Computed values

Calculations on W substituting for Ti in Ti4Cu3O12 (Im-3) (1 in 8) with r²SCAN yield a DOS within ~0.4 eV of EF of 0.344 states/eV per atom. Calculations on neutral antisite Ta on the Nb sublattice (Ta_Nb) (site 2 of 2) in Ta3Nb2CrC6 (P3m1) (48 atoms/cell) with HSE12 yield a DOS within ~0.4 eV of EF of 0.227 states/eV per atom, a spin polarization P close to the Fermi level of -12.51 %, a total magnetization of the cell of 9.525 μB and a largest local spin magnetic moment μ_spin of 2.551 μB. With r2SCAN+rVV10, we obtain for neutral antisite Zn on the C sublattice (Zn_C) in V4ZnC2S (P-6m2) (32 atoms/cell) a DOS within ~0.4 eV of EF of 0.594 states/eV per atom. Calculations on a neutral V-on-Ti antisite (site 3 of 3) in HfTi3VN5 (Cm) (30-atom cell) with HSE06 yield a DOS within ~0.4 eV of EF of 0.263 states/eV per atom. Calculations on Cu2ZnAlTe4 (I-42m) with r2SCAN+D3(BJ)-ATM yield a DOS within ~0.4 eV of EF of 0.441 states/eV per atom. Calculations on Pt2CuAl (P4/mmm) with WC yield a DOS within ~0.4 eV of EF of 0.209 states/eV per atom. With PBEsol, we obtain for O at the N position (O_N) in Mn2PdN (C2/m) (1 out of 8) a DOS within ~0.4 eV of EF of 0.684 states/eV per atom, a spin polarization P close to the Fermi level of 0.78 %, a total magnetization of the cell of 0.956 μB and a largest local spin magnetic moment μ_spin of 2.895 μB. Calculations on Au7AgIn2Sb2 (C2/m) with r2SCAN+SOC yield a DOS within ~0.4 eV of EF of 0.379 states/eV per atom. With r2SCAN+SOC, we obtain for a neutral vacant Si site (Va_Si) (9-fold site) in YRh6Si4 (P-6m2) (33 atoms/cell) a DOS within ~0.4 eV of EF of 0.450 states/eV per atom. Calculations on Hf at the Ti position (Hf_Ti) (3-fold site) in Ti3C2Si (P6_3/mmc) (1 out of 24) with PBEsol yield a DOS within ~0.4 eV of EF of 0.298 states/eV per atom. With PBEsol, we obtain for Ni4PdAl3 (P4/mmm) a DOS within ~0.4 eV of EF of 0.420 states/eV per atom. With PBEsol, we obtain for Hf3GaC2 (P6_3/mmc) a DOS within ~0.4 eV of EF of 0.239 states/eV per atom. With LDA, we obtain for N at the O position (N_O) (4-fold site) in La2Nb2O5S2 (I4/mmm) (20% N-doped) a DOS within ~0.4 eV of EF of 0.265 states/eV per atom. Calculations on the neutral S self-interstitial (S_i) in Ta2W2SSe7 (P3m1) (36 atoms/cell) with rVV10 yield a DOS within ~0.4 eV of EF of 0.398 states/eV per atom. Calculations on Cr16CoNi (C2/m) with r²SCAN (remark: doubtful) yield a DOS within ~0.4 eV of EF of 0.847 states/eV per atom, a spin polarization P close to the Fermi level of 2.43 %, a largest local spin magnetic moment μ_spin of 1.703 μB and a mixing energy relative to Cr8Co and Cr8Ni in the I4/mmm structure of -3.982 meV per atom. With HSE06, we obtain for a neutral Se-on-Cu antisite in CuGePSe (R3m) (28-atom cell) a DOS within ~0.4 eV of EF of 0.234 states/eV per atom. Calculations on a neutral Cu interstitial (Cu_i) in AuSnSb (F-43m) (24 atoms/cell) with r²SCAN yield a DOS within ~0.4 eV of EF of 0.349 states/eV per atom. With HISS, we obtain for Al at the In position (Al_In) in β-W-type Nb3In (1 out of 8) a DOS within ~0.4 eV of EF of 0.992 states/eV per atom. Calculations on Pt at the Ni position (Pt_Ni) in Sc4Ni2ZnGa (R-3m) (1 out of 8) with optPBE-vdW yield a DOS within ~0.4 eV of EF of 0.735 states/eV per atom. With TM, we obtain for ZrMoGe (Pnma) a DOS within ~0.4 eV of EF of 0.478 states/eV per atom. With WC, we obtain for C substituting for O (site 3 of 3) in KBa3Nb4O12 (P4/mmm) (1 in 24) a DOS within ~0.4 eV of EF of 0.185 states/eV per atom. Calculations on neutral antisite Ta on the Nb sublattice (Ta_Nb) in Ta2NbN3 (Amm2) (30 atoms/cell) with vdW-DF yield a DOS within ~0.4 eV of EF of 0.092 states/eV per atom. Calculations on Sc2SiTe (R-3m) with r2SCAN+SOC yield a DOS within ~0.4 eV of EF of 0.188 states/eV per atom. Calculations on Ni at the Pd position (Ni_Pd) (site 1 of 2) in CoPd (P-6m2) (25% Ni-doped) with HSE06 yield a DOS within ~0.4 eV of EF of 0.408 states/eV per atom, a spin polarization P close to the Fermi level of -36.05 %, a total magnetization of the cell of 9.57 μB and a largest local spin magnetic moment μ_spin of 2.232 μB. Calculations on Ge at the In position (Ge_In) (next to 8 In and 4 Y) in YScIn6 (P4/mmm) (1 out of 24) with PBEsol yield a DOS within ~0.4 eV of EF of 0.422 states/eV per atom. Calculations on Fe4Co3Ni9 (R-3m) with HSE06 yield a DOS within ~0.4 eV of EF of 0.262 states/eV per atom, a spin polarization P close to the Fermi level of -9.50 % and a largest local spin magnetic moment μ_spin of 3.426 μB. Calculations on a neutral P-on-Ga antisite (next to 1 N) in Ga2Al2N3P (R3m) (32-atom cell) with v2-sregTM yield a DOS within ~0.4 eV of EF of 0.039 states/eV per atom. With r2SCAN+rVV10, we obtain for BaMg2Au4Zn (R-3m) a DOS within ~0.4 eV of EF of 0.364 states/eV per atom. With PBEsol, we obtain for Mg at the Cu position (Mg_Cu) (site 2 of 2) in famatinite (Cu3SbS4) (1 out of 12) a DOS within ~0.4 eV of EF of 0.343 states/eV per atom. Calculations on Co3Ag2PdSb6 (R-3) with r²SCAN yield a DOS within ~0.4 eV of EF of 0.606 states/eV per atom and a mixing energy relative to CoPdSb2 and CoAgSb2 in the P-3m1 structure of 8.856 meV per atom. With mBEEF, we obtain for Pd13Sn2 (P-1) a DOS within ~0.4 eV of EF of 0.968 states/eV per atom. Calculations on a neutral vacant Co site (Va_Co) (next to 5 Ag, 2 Co and 5 Cu) in Co3Ag2Cu3 (Cm) (24 atoms/cell) with HISS yield a DOS within ~0.4 eV of EF of 0.243 states/eV per atom, a spin polarization P close to the Fermi level of -13.60 %, a total magnetization of the cell of 15.69 μB and a largest local spin magnetic moment μ_spin of 1.998 μB.